First-principles data

| crystal | system | method | remark | result |
|---|---|---|---|---|
| silicon (amorphous, hydrogenated, 10 at.% H, cell formula H12Si108) | reaction Si-Si + H2O → Si-OH + H-Si of one molecule with one Si-Si bond, at one 2.45 Å bond picked for a low transition state, with the attacked Si bonded to 1 H and 3 Si, and the leaving Si to 4 Si at angles of 109°, 119° and 122° to the bond | r2SCAN+rVV10 | this method missed its lab check on reaction energies; a learned potential made the glass; some cells of the glass have a lower form; includes a settling of the glass itself | reaction energy (from the free gas and the empty glass, negative if favourable) -2.00 eV |
| elementary step cyclo[C(CHCH)CHCHCHCHCH]* + O* -> cyclo[C(CHC)CHCHCHCHCH]* + OH* on the Ru(0001) surface | - | optB88-vdW//rev-vdW-DF2 | not checked against measurements | reaction energy (each species adsorbed separately) 0.48 eV |
| elementary step SiH4(ads) + I(ads) → SiH3(ads) + HI(ads) on the Si-terminated (110) surface of Mo3Si | - | rev-vdW-DF2 | not checked against measurements | reaction energy (each species adsorbed separately) 1.11 eV |
| transfer of one chlorine atom from adsorbed MoCl2 to the Mo/N-terminated β-Mo2N(001) surface to leave adsorbed MoCl | - | RPBE//rev-vdW-DF2 | this method puts whole depositions too far uphill | reaction energy (each species adsorbed separately) 0.18 eV |
| α-cristobalite SiO2(101) with single silanols (one OH per surface Si) at 4.9 per nm² | reaction O-Hf(C5H5)(NMe2)2* + iPrOH → O-Hf(C5H5)(NMe2)(OiPr)* + HNMe2 (co-reactant's ligand exchange; following O-H* + HfCp(NMe2)3 → O-Hf(C5H5)(NMe2)2* + HNMe2; the grafted Hf is bonded to one O of the surface), 1.63 nm² cell | rev-vdW-DF2//r2SCAN+rVV10 | not checked against measurements; other bonds change too | reaction energy (from the separated reactants to the separated products) -0.81 eV; reaction energy (from the separated reactants to the adsorbed products, before desorption) -1.11 eV; desorption energy of the gaseous product 0.30 eV |
| vitreous In2O3 | reaction In-O + HF → In-F + H-O of one molecule with one In-O bond, lowest found in a search over such bonds | rev-vdW-DF2 on r2SCAN+rVV10 geometries | the same calculation in r2SCAN+rVV10 missed its lab check on reaction energies; a learned potential made the glass; the search is unsure in glasses with a metal; the attacked bond doesn't fully break | reaction energy (from the free gas and the empty glass, negative if favourable) -1.06 eV |
| MoCl5* dissociation to MoCl4* + Cl* on B/Mo(110) with 23.2 B atoms/nm² | 1.12 nm² cell | rev-vdW-DF2 | this method puts whole depositions too far uphill; an adsorbed state may be short-lived | reaction energy (each species adsorbed separately) -3.39 eV |
| a-Si3N4 with 4.3 NH2/nm² and 4.3 NH/nm² | reaction N-H* + Ru(tmm)(CO)3 → N-Ru(CO)3(tmm·H)* (Ru(tmm)(CO)3 = tricarbonyl(trimethylenemethane)ruthenium) at a full inhibitor layer of dichlorodimethylsilane (bound by SiMe2Cl2 + H* → SiC2H6Cl* + HCl; 2.6 per nm²), less one molecule per cell,, 1.16 nm² cell | optB88-vdW//r2SCAN+rVV10 | not checked against measurements; its edge-sharing tetrahedra may be unusually reactive; one patch of a glass that a learned potential made; the slab has a lower form | reaction energy (from the separated reactants to the adsorbed products) -0.15 eV |
| CO loss from CF3CO* to give CF3* and CO* on Rh(111) with a pre-existing adlayer of 4.0 CO per nm² | 1.01 nm² cell | optB88-vdW//rev-vdW-DF2 | not checked against measurements | reaction energy (each species adsorbed separately) -0.75 eV |
| vitreous Al2SiO5 | reaction Si-O + H2O → Si-OH + H-O of one molecule with one Si-O bond, lowest found in a search over such bonds | r2SCAN on r2SCAN+rVV10 geometries | the same calculation in r2SCAN+rVV10 missed its lab check on reaction energies; a learned potential made the glass; the search is unsure in glasses with a metal | reaction energy (from the free gas and the empty glass, negative if favourable) -0.87 eV |
| the reaction W(CH3)* + H* → W* + CH4* on Si-terminated tetragonal WSi2(112) | - | r2SCAN+rVV10//rev-vdW-DF2 | this method puts whole depositions too far uphill | reaction energy (each species adsorbed separately) 1.10 eV |
| pristine TiN(100) | reaction Hf(MeCp)2Me(OMe) → Hf(MeCp)2(OMe)* + Me* (Hf(MeCp)2Me(OMe) = methoxo(methyl)bis(methylcyclopentadienyl)hafnium), 1.16 nm² cell | optB88-vdW//r2SCAN+rVV10 | not checked against measurements | reaction energy (from the separated reactants to the adsorbed products) -1.55 eV |